According to HSE06 on r2SCAN geometries, selenium-doped R3m InGaZnO<sub>4</sub> with a dopant concentration of 3.1×10²¹ cm⁻³ (6.25% of the oxygen sites) (crystal with Ga and Zn in separate layers, periodic array of neutral dopants, site beside 1 Ga and 3 Zn, at the undoped r2SCAN lattice, site symmetry 3m, no spin-orbit coupling) (remark: not checked against measurements; another form is close in energy, and other methods may prefer it; the valence band edge is ill-defined) has a calculated mean energy of the third-lowest impurity band in the gap (above the valence band edge) of 0.790 eV, a calculated bottom of the third-lowest impurity band in the gap (above the valence band edge) of 0.540 eV, a calculated top of the third-lowest impurity band in the gap (above the valence band edge) of 0.990 eV, a filling of the third-lowest impurity band in the gap of 100 %, a share on Se of the third-lowest impurity band in the gap of 37 % and a share on Se's neighbors of the third-lowest impurity band in the gap of 20 %.